Computed values

Task: estimate the r2SCAN+U result for Ni2V2O7 (nickel pyrovanadate) in P21/c, no. 14.
Answer: compression modulus 116 GPa

Q: What does G0W0 from r2SCAN, before the exciton give for BaSn3O4 in P21/c, no. 14?
A: The one-shot GW bandgap before subtracting the exciton binding energy is 2.56 eV.

Task: estimate the r²SCAN result for La3Pd3Zn8 in Immm, no. 71.
Answer: average volume per atom 19.1 Å3/atom

Task: estimate the r2SCANh result for Zn11ZrMo12O48 in C2, no. 5.
Answer: theoretical Eg 0.88 eV

Task: estimate the r²SCAN result for the (010) facet of Mg3Al4Mo(HPO4)4(PO4)4·8H2O in P1, no. 1.
Answer: surface formation energy 0.76 J/m^2

Task: estimate the r²SCAN result for BaCu2O2 in I41/amd, no. 141.
Answer: formation energy -1.50 eV atom⁻¹

Q: What does HSE give for PbGe2I6 in R-3m, no. 166?
A: The theoretical Eg is 2.54 eV.

Task: estimate the r²SCAN result for lakargiite (calcium zirconate).
Answer: ⟨γ⟩_Wulff 1.36 J/m^2, percentage of total facet area from the dominant form in the equilibrium morphology 43 %, degree of flatness of the equilibrium particle shape 1.01, elongation of the crystal's equilibrium form 1.04, Wulff shape sphericity Ψ 0.94 and 5 nm particle formation energy -3.455 eV atom⁻¹

Q: What does r²SCAN give for Gd4Te7 in P2?
A: The largest atomic magnetic moment is 7.06 μ_B, the μ_0M_s is 0.00 T and the E(lowest non-FM order) − E(FM) is -3 meV per magnetic atom.

Task: estimate the r²SCAN result for Tb2Pd5Ge2 in P4/mmm, no. 123.
Answer: density ρ 10.36 g/cm³, energy relative to the most stable decomposition products 7 meV atom⁻¹ and electronic density of states at the Fermi level N(EF) 0.31 per eV per atom

Q: What does r²SCAN give for the (111) facet of LiCu2 in Fd-3m, no. 227 (remark: on (111), O next to Cu and Li, H to Cu)?
A: The DFT-r2SCAN energy of side-by-side H2O dissociation products is -1.69 eV.

Q: What does RPBE give for the (100) facet of MgCdSn2As4 in I-4, no. 82?
A: The ΔE_C (RPBE) is 3.57 eV.

Task: estimate the RPBE result for the (110) surface of Fe3Co in P4/mmm.
Answer: surface formation energy 2.35 J/m^2

Q: What does r²SCAN give for SrMg2Au4 in I4/mmm, no. 139?
A: The shear modulus is 29 GPa and the Young's modulus is 77 GPa.

Q: What does r2SCAN, of the electrons alone, at long wavelengths give for β-NaCaAlF6?
A: The n is 1.383 and the double refraction is 0.001.

Q: What does r²SCAN give for YGe2 in Cmmm, no. 65?
A: The shear modulus is 32 GPa and the Young's modulus is 85 GPa.

Q: What does r²SCAN give for Hf6C5N in C2/m, no. 12?
A: The density ρ is 12.83 g/cm³, the cohesive energy is 8.02 eV atom⁻¹ and the electronic density of states at the Fermi level N(EF) is 0.137 per eV per atom.

Q: What does r2SCAN+rVV10 give for Zn3Mo2O9 in P21/m, no. 11?
A: The compression modulus is 54 GPa.

Q: What does HSE give for Sr3LaNb3O12 in R3, no. 146?
A: The average volume per atom is 13.3 Å3/atom.

Q: What does r²SCAN give for MnFeB3 in Cmcm, no. 63?
A: The shear modulus is 170 GPa and the Young's modulus is 408 GPa.

Task: estimate the r²SCAN result for insoluble anhydrite (calcium sulfate).
Answer: compression modulus 69 GPa
In the lab, it shows a bulk modulus of 54 GPa (anhydrite).

Q: What does r²SCAN give for the (130) facet of TaB (tantalum monoboride) in Cmcm, no. 63?
A: The electron work function is 4.68 eV.
Experiment gives TaB (Cmcm) a work function of 2.9 eV.

Task: estimate the r2SCAN, against HSE06's band edges result for a magnesium dopant on a bismuth site in orthorhombic bismuth tantalate.
Answer: donor ionisation energy (EC − ED) 3.83 eV, acceptor level above the VBM 0.62 eV and min(ET − EV, EC − ET) for the deepest defect level 0.62 eV

Task: estimate the r2SCAN+rVV10 result for the (021) facet of LaSnBi in Cmcm, no. 63.
Answer: surface formation energy 0.91 J/m^2

Q: What does r²SCAN give for AlB2-type lutetium diboride in P6/mmm, no. 191?
A: The compression modulus is 183 GPa.

Q: What does r2SCAN+rVV10 give for TaMoN in P4/nmm?
A: The theoretical Eg is 0.00 eV.

Q: What does r²SCAN give for MoCrC in P21/c, no. 14?
A: The largest atomic magnetic moment is 1.87 μ_B, the μ_0M_s is 0.00 T, the abs((N_↑ − N_↓)/(N_↑ + N_↓)) at EF is 0.00 % and the E(lowest non-FM order) − E(FM) is -89 meV per magnetic atom.

Task: estimate the r²SCAN result for alpha-quartz SiO2 in P3121.
Answer: density ρ 2.63 g/cm³ and cohesive energy 6.47 eV atom⁻¹
In experiments on SiO2 (P3121), the density is 2.65 g/cm³ (β-quartz (low-temperature form, trigonal), 293 K) and the cohesive energy is 1859 kJ/mol (α-quartz, 298 K, enthalpy of atomisation from thermochemical data).

Task: estimate the r2SCAN+rVV10 result for AgCrP2Se6 in C2.
Answer: interlayer slip barrier per unit area 1.42 meV/Å^2

Q: What does r²SCAN give for the (310) facet of Nb2FeB2 in P4/mbm, no. 127?
A: The electron work function is 4.26 eV.

Q: What does r²SCAN give for FeV2S4 in C2/m, no. 12?
A: The average volume per atom is 16.6 Å3/atom.

Task: estimate the r2SCAN+rVV10 result for Li2HgSiSe4 in Pmn21, no. 31.
Answer: compression modulus 38 GPa